DFT results

With RPBE ΔSCF on r²SCAN+rVV10 geometries, we obtain for an Ir atom (bonded to 5 C, and to 3 Ir of the surface) of intact adsorbed (1,3-cyclohexadiene)(methylcyclopentadienyl)iridium on bare Ir(111) (coverage 0.98 per nm²) (remark: not checked against measurements; partly dissociated, with a bond stretched by over 18%; less sure for a transition metal in a compound) a core-level Ir 4f7/2 binding-energy shift (relative to Ir bonded to 9 C in gaseous Ir(MeCp)(chd), after adding the adsorbate-free surface's work function) of -0.33 eV.